Computed values

With PBEsol, we obtain for CaZn2Al2 (P4/mmm) a density of states N(E) averaged over approximately EF ± 0.2 eV of 0.291 states/eV per atom, a G_VRH of 47.07 GPa, a modulus of elasticity (Hill average) of 114.8 GPa, a second-order elastic constant C11 of 132.0 GPa, a second-order elastic constant C12 of 20.75 GPa and a second-order elastic constant C13 of 47.84 GPa.

Calculations on HfSn2S6 (R-3, rhombohedral) (at 2 gigapascals) with r2SCAN+D3(BJ) yield a calculated band gap of 0.75 eV.

With PBEsol, we obtain for CsNaCdS2 (I-4m2, tetragonal) a Debye temperature from elastic wave velocities of 196.8 K.

With SevenNet-0 (machine-learned potential), we obtain for Au4In7Pd (P-43m, cubic) a max. Γ phonon freq. (computed cell) of 132.2 cm^-1.

With PBEsol, we obtain for K2MgGeTe4 (I-42m) a min. optical phonon freq. at Γ (imag. as negative) of 47.30 cm^-1.

With r²SCAN, we obtain for FrSrF3 (Pm-3m, cubic) an a-axis length of 4.788 angstrom, a crystal density of 5.561 g cm⁻³, an avg. NN distance rNN of 2.592 angstrom and a mean separation ⟨d⟩ between strontium and its 6 closest neighbors of 2.394 angstrom.

Calculations on ScTaP2 (I4_1/amd, tetragonal) with LDA yield a density of states N(E) averaged over approximately EF ± 0.2 eV of 0.496 states/eV per atom.

With PBEsol, we obtain for Mg4Bi6O13 (Amm2, orthorhombic) a compression modulus of 70 GPa.

With MS2, we obtain for NaRuF6 (R-3, rhombohedral) (remark: doubtful: it includes the strain energy of another functional's geometry) a formation energy from the elements of -2.03 eV/atom.

Calculations on Cu3SbS2Te2 (Cmm2, orthorhombic) (keeping the Cu3VS2Te2 lattice) with MS-PBEl yield a density of states N(E) averaged over approximately EF ± 0.2 eV of 0.195 states/eV per atom.

With r²SCAN, we obtain for BaMgBiF (P4/nmm) a second-order elastic constant C33 of 47.32 GPa, a second-order elastic constant C44 of 28.73 GPa, a ν (Hill average) of 0.248, a polycrystalline longitudinal sound velocity of 3.464 km s⁻¹, a vt (polycrystal) of 2.006 km s⁻¹ and a Debye temperature from elastic wave velocities of 221.5 K.

With PET-OMat-S (machine-learned potential), we obtain for BeHg4STe4 (Imm2, orthorhombic) (remark: without LO-TO splitting) a highest phonon wavenumber at q = 0 (without LO–TO splitting) of 411 cm^-1.

With PBEsol, we obtain for NiAgIn4 (P4/mmm, tetragonal) a min. optical phonon freq. at Γ (imag. as negative) of 73.83 cm^-1, a phonon-limited basal-plane resistivity at 300 K of 6.468 micro-ohm cm, a phonon contribution to the c-axis resistivity at 300 K of 8.760 micro-ohm cm, a λep of 0.299 and a 300 K electron mean free path of 15.75 nm.

Calculations on Ti2SeS (Imma, orthorhombic) with PET-OMat-S (machine-learned potential) yield a min. optical phonon freq. at Γ (imag. as negative) of -39.07 cm^-1.

Calculations on SnPt2S2Se4 (C2/m) with LDA (remark: doubtful: it relaxed to a cell whose proportions differ from the given one's by over 8%) yield an average volume per atom of 20.1 Å^3/atom.

Calculations on Ag8Ge (I4/mmm, tetragonal) with r²SCAN yield a density of states N(E) averaged over approximately EF ± 0.4 eV of 0.264 states/eV per atom and a max. Γ phonon freq. (computed cell) of 142.6 cm^-1.